Calculated properties

PBEsol (partly with r²SCAN force constants) + T-matrix run on aluminum nitride, C_N, +5 charge state, C relaxes to an interstitial-like position next to the vacated site (remark: not checked against measurements; the defect's scattering is probably a little low; a charged defect's resonance can depend on the cell's size) finished: frequency of the lowest phonon-scattering resonance, sharp or broad, determined from scattering phase shifts = 4.7 THz
HSE06 (partly with r²SCAN force constants) + T-matrix run on 3C-silicon carbide, Sb_C, in the q = +1 charge state (remark: not checked against measurements; the defect's scattering is probably a little low; a charged defect's resonance can depend on the cell's size) finished: frequency of the lowest phonon-scattering resonance, sharp or broad, determined from scattering phase shifts = 4.1 THz
r²SCAN + T-matrix run on beta-Si3N4 [P63/m], interstitial O, neutral (remark: not checked against measurements; this method makes the pure crystal's conductivity far too high) finished: frequency of the lowest phonon-scattering resonance, sharp or broad, determined from scattering phase shifts = 5.8 THz
HSE06 (partly with r²SCAN force constants) + T-matrix run on zinc-blende GeSi [F-43m], Mg on Si's site, ordered model, charge -2 (remark: not checked against measurements; the change in the bonds probably reaches beyond the atoms calculated; the real, disordered material conducts heat much less well) finished: frequency of the lowest phonon-scattering resonance, sharp or broad, determined from scattering phase shifts = 2.3 THz
HSE06 (partly with r²SCAN force constants) + T-matrix run on indium phosphide, vanadium incorporated on the In sublattice, charge state 0, 2 unpaired spins (remark: not checked against measurements; leaves out scattering by the defect's spin or reorientation) finished: frequency of the lowest phonon-scattering resonance, sharp or broad, determined from scattering phase shifts = 3.0 THz